Calculated properties

We ran G0W0@ωB97X-D3(BJ)//ωB97X-D3(BJ) on gaseous SiH2(OEt)2 (name: diethoxysilane) (remark: not checked against measurements) and found that its electron binding energy of occupied level 15, numbered downward from the highest with degenerate levels taken together is 20.8 eV, its electron binding energy of occupied level 16, numbered downward from the highest with degenerate levels taken together is 24.3 eV and its electron binding energy of occupied level 17, numbered downward from the highest with degenerate levels taken together is 31.2 eV.